Simulation summary

With r2SCAN+U, we obtain for LiMnF4 (#109) a computed Eg of 2.0 eV.

Calculations on SnNb3(PO4)6 (R3) with hybrid DFT (HSE06) yield a computed Eg of 1.1 eV.

With hybrid DFT (HSE06), we obtain for K3NaFeCl6 (C2/m) a computed Eg of 3.9 eV.

Calculations on CsK2GaBr4 (#63) with r2SCAN+rVV10 yield a computed Eg of 3.2 eV.

Calculations on YScSi2O7 (C2) with hybrid DFT (HSE06) yield a computed Eg of 6.7 eV.

Calculations on Mn2FeGeC (#12) with DFT (r2SCAN) yield a computed Eg of 0.0 eV.

With DFT (r2SCAN), we obtain for ordered Ta2.5Nb0.5C2 (#12) a computed Eg of 0.0 eV.

With hybrid DFT (HSE06), we obtain for CrAmS3 (Pnma) a computed Eg of 0.2 eV.

Calculations on Cu12Au3Zn (P4/mmm) with DFT (r2SCAN) yield a computed Eg of 0.0 eV.

With DFT (r2SCAN), we obtain for Ca3CuIn3Ge2 (#189) a computed Eg of 0.0 eV.

With hybrid DFT (HSE06), we obtain for KMnF6 (P-1) a computed Eg of 1.9 eV.

Calculations on MgIn2Sn5 (#44) with DFT (r2SCAN) yield a computed Eg of 0.0 eV.

Calculations on C5H4O2N4 (#2) with hybrid DFT (HSE06) yield a computed Eg of 4.2 eV.

With hybrid DFT (HSE06), we obtain for Cs2TcF7 (#15) a computed Eg of 3.9 eV.

With DFT (r2SCAN), we obtain for RbCuPdF5 (Pnma) a computed Eg of 0.7 eV.

Calculations on Li3Ce3TiS8 (#166) with hybrid DFT (HSE06) yield a computed Eg of 2.0 eV.